Calculated properties

low-cristobalite SiO2 (101) facet terminated by single silanols at 4.9/nm², Zr atom (in C9H17N2O3Zr; bonded to 2 N and 5 C, and to O of the surface) of the adsorbed product of the step O-Zr(C5H5)(NMe2)2* + O3 → O-Zr(C5H5)(NMe2)(NMeCH2-OOOH)* (earlier: ZrCp(NMe2)3 binds at O-H and loses NMe2 as HNMe2), coverage 0.61 per nm² by HSE06 ΔSCF on r²SCAN+rVV10 geometries (remark: its lab check passed, but had no case like this; its calibration, in a metal, may not carry over; the product may have lower forms; less sure for a transition metal in a compound) -> Zr 3d5/2 XPS peak position on a binding-energy scale zeroed at the adsorbate-free surface's vacuum level and calibrated with one measured line 186.77 eV
clean (100)-oriented TiN surface, surface Ti atom (bonded to 5 N, and to Cl of the adsorbate; 0.1 Å below the adsorbate-free surface's top heavy atom; one of 4 alike) beside intact adsorbed SiCl4, coverage 0.86 per nm² by PBEsol ΔSCF on r²SCAN+rVV10 geometries (remark: its lab check passed, but had no case like this; its calibration, in a metal, may not carry over; at best metastable, as a reacted form is lower) -> Ti 2p3/2 BE (vs. E_F, one-point calibration to experiment) 454.77 eV
Al(N(CH3)2)F2* → AlF2* + N(CH3)2* over the Al/Co-terminated CoAl (110) surface by rev-vdW-DF2 -> transition-state Al–N bond length for the bond being broken 2.61 Å, absolute value of the transition-state imaginary frequency, frozen slab 202 cm-1, Bader charge on the adsorbate in the transition state (net) -0.36 e, zero-point energy contribution to the forward activation barrier -0.05 eV
GaN:S (P6₃mc) with [S] = 9.2×10²⁰ cm⁻³ (2.08% of N sites), periodic array of neutral dopants, at the undoped r2SCAN lattice by DFT-r2SCAN (remark: the same calculation in HSE06 missed its lab check) -> relative shift in the optical (conductivity) effective mass caused by the spin–orbit interaction (undoped host, rigid-band model, matched electron concentration) 0.0 %
the N-terminated rock-salt TiN(111) / C54 TiSi2(001) junction, listed from the bottom up, matched at 7:3 surface cells, strained by up to 2.3%, each crystal's close-packed rows turned from the last one's by 18°, with a the shortest axis and c the longest by DFT-PBEsol (remark: the same calculation in r2SCAN missed its lab check; an idealized interface; a lower structure may exist) -> TiSi2-on-TiN work of adhesion 3.16 J/m²
chain-C6 adsorbed on Mo(110), chain-C6: a chain of bare carbon atoms by rev-vdW-DF2 -> Bader net charge Q_ads -3.14 e, ΔΦ upon adsorption (1 adsorbate per 1.12 nm²) 0.16 eV, highest-frequency harmonic mode of the adsorbate 1348 cm-1
Rh (space group Fm-3m, no. 225), (111) cleavage with As replacing Rh atoms at the fracture plane, 4.0 As per nm² or 1 per 4 primitive cells of the plane, neutral cell, cut between atomic planes 2.19 Å apart by DFT-r2SCAN -> decohesion energy without relaxation at a separation of 0.25 Å beyond the equilibrium interplanar spacing 0.368 J/m², decohesion energy without relaxation at a separation of 0.45 Å beyond the equilibrium interplanar spacing 0.909 J/m², decohesion energy without relaxation at a separation of 0.65 Å beyond the equilibrium interplanar spacing 1.464 J/m², decohesion energy without relaxation at a separation of 0.9 Å beyond the equilibrium interplanar spacing 2.068 J/m², decohesion energy without relaxation at a separation of 1.4 Å beyond the equilibrium interplanar spacing 2.907 J/m², decohesion energy without relaxation at a separation of 2.2 Å beyond the equilibrium interplanar spacing 3.503 J/m²
amorphous HfO2 with 6.7 OH per nm², In atom (bonded to 3 C, and to O of the surface) of intact adsorbed InMe3, coverage 0.84 per nm² by r²SCAN+rVV10 (remark: one small patch, and a learned potential made the glass) -> shortest In–C bond length 2.18 Å, longest In-C bond distance 2.22 Å, length of the In-O bond to the substrate 2.35 Å, height relative to the topmost heavy atom of the surface before adsorption -0.2 Å